Calculated properties

Compound & Case & Theory & Remark & 0 K bond dissociation energy [eV] \\
\hline
gas-phase dissociation 2-C5F8 → CF3CFCCCF3 + F & parent molecule: octafluoro-2-pentyne & r2SCAN-D4//ωB97X-D3(BJ) & not checked against measurements & 4.16 \\
the gas-phase dissociation TiCpH2 → TiH2 + Cp & - & PBE0-D3(BJ)//ωB97X-D3(BJ) & not checked against measurements & 4.03 \\
the gas-phase dissociation Hf(NMe2)3(OH) → Hf(NMe2)3 + OH & - & B2GP-PLYP-D3(BJ)//ωB97X-D3(BJ) & not checked against measurements & 5.82 \\
reaction PH(OH)(g) → PH(g) + OH(g) & - & PBE0-D3(BJ)//ωB97X-D3(BJ) & not checked against measurements & 3.74 \\
the gas-phase dissociation TiCl(OMe)3 → Ti(OMe)3 + Cl & - & B2GP-PLYP-D3(BJ)//ωB97X-D3(BJ) & not checked against measurements & 4.41 \\
gas-phase dissociation Me-amd → CH3NC(CH3)N + CH3 & parent molecule: the neutral radical of the N,N'-dimethylacetamidinato ligand & r2SCAN-D4//ωB97X-D3(BJ) & not checked against measurements & 2.90 \\
the gas-phase dissociation GeCl4(NH3) → GeCl4 + NH3 & - & ωB97M-V//ωB97X-D3(BJ) & not checked against measurements & 0.14 \\
reaction Mo(C₆H₆)(CO)₃(g) → Mo(CO)₃(g) + C₆H₆(g) & - & B2GP-PLYP-D3(BJ)//ωB97X-D3(BJ) & not checked against measurements & 2.86 \\
the gas-phase dissociation Ga(NH2)2 → Ga(NH2) + NH2 & - & ωB97M-V//ωB97X-D3(BJ) & not checked against measurements & 1.56 \\
gas-phase dissociation Ag(PMe3) → Ag + PMe3 & - & CCSD(T)//ωB97X-D3(BJ) & not checked against measurements & 0.52 \\
gas-phase dissociation SiPh(OMe)3 → Si(OMe)3 + Ph & - & ωB97M-V//ωB97X-D3(BJ) & not checked against measurements & 4.68 \\
the gas-phase dissociation VO(OH)3 → VO(OH)2 + OH & - & r2SCAN-D4//ωB97X-D3(BJ) & not checked against measurements & 4.31 \\
ZrClBr + Br channel of gas-phase ZrClBr$_{2}$ dissociation & - & r2SCAN-D4//ωB97X-D3(BJ) & not checked against measurements & 4.63 \\
the gas-phase dissociation SiMe3(NEt2) → SiMe3 + NEt2 & - & B2GP-PLYP-D3(BJ)//ωB97X-D3(BJ) & not checked against measurements & 4.02 \\
gas-phase dissociation SnH(vinyl) → SnH + C2H3 & - & B2GP-PLYP-D3(BJ)//ωB97X-D3(BJ) & not checked against measurements & 2.77 \\
gas-phase dissociation SnMe2(iPr) → SnMe(iPr) + CH3 & - & PBE0-D3(BJ)//ωB97X-D3(BJ) & not checked against measurements & 1.75 \\
the gas-phase dissociation SnMeBr3 → SnBr3 + CH3 & - & B2GP-PLYP-D3(BJ)//ωB97X-D3(BJ) & not checked against measurements & 2.71 \\
MoO$_{2}$Cl + Br channel of gas-phase MoO$_{2}$ClBr dissociation & - & B2GP-PLYP-D3(BJ)//ωB97X-D3(BJ) & not checked against measurements & 3.80 \\
gas-phase dissociation WO(NMe2)2 → W(NMe2)2 + O & - & B2GP-PLYP-D3(BJ)//ωB97X-D3(BJ) & not checked against measurements; a ground state's spin is unsure & 8.17 \\
reaction Fe(CO)$_{3}$(PH$_{3}$)(g) → Fe(CO)$_{2}$(PH$_{3}$)(g) + CO(g) & - & PBE0-D3(BJ)//ωB97X-D3(BJ) & not checked against measurements; a ground state's spin is unsure & 1.56 \\
the gas-phase dissociation SiMe(NHMe) → Si(NHMe) + CH3 & - & r2SCAN-D4//ωB97X-D3(BJ) & not checked against measurements & 2.86 \\
the gas-phase dissociation GeMeBr3 → GeMeBr2 + Br & - & r2SCAN-D4//ωB97X-D3(BJ) & not checked against measurements & 3.30 \\
gas-phase dissociation Si(OH)2(OEt)2 → Si(OH)2(OEt) + OEt & - & ωB97M-V//ωB97X-D3(BJ) & not checked against measurements; a structure keeps a stray imaginary mode & 5.32 \\
the gas-phase dissociation IrH(chd) → Ir(chd) + H & chd: 1,3-cyclohexadiene & PBE0-D3(BJ)//ωB97X-D3(BJ) & not checked against measurements & 3.70 \\
gas-phase dissociation BBr3(py) → BBr3 + pyridine & py: pyridine & B2GP-PLYP-D3(BJ)//ωB97X-D3(BJ) & not checked against measurements & 1.27 \\
gas-phase dissociation ZrCpMe2 → ZrMe2 + Cp & - & B2GP-PLYP-D3(BJ)//ωB97X-D3(BJ) & not checked against measurements; a ground state's spin is unsure & 4.74 \\
gas-phase atomization of VF to V + F & - & PBE0-D3(BJ)//ωB97X-D3(BJ) & not checked against measurements; a ground state's spin is unsure & 5.92 \\
the gas-phase dissociation SiH3(OiPr) → SiH2(OiPr) + H & - & PBE0-D3(BJ)//ωB97X-D3(BJ) & not checked against measurements & 3.70 \\
the gas-phase dissociation RuHF3 → RuF3 + H & - & r2SCAN-D4//ωB97X-D3(BJ) & not checked against measurements; a ground state's spin is unsure & 2.29 \\
the gas-phase dissociation Me-amd → CH3NCCH3 + NMe & parent molecule: the neutral radical of the N,N'-dimethylacetamidinato ligand & B2GP-PLYP-D3(BJ)//ωB97X-D3(BJ) & not checked against measurements & 3.26 \\
gas-phase dissociation Sn(vinyl)4 → Sn(vinyl)3 + C2H3 & - & B2GP-PLYP-D3(BJ)//ωB97X-D3(BJ) & not checked against measurements & 3.27 \\
gas-phase dissociation GaMe2(acac) → GaMe2 + acac & acac: acetylacetonato & r2SCAN-D4//ωB97X-D3(BJ) & not checked against measurements & 4.61 \\